PBEsol gives CsRbAgP (space group No. 40) a formation enthalpy of -0.3 eV atom⁻¹.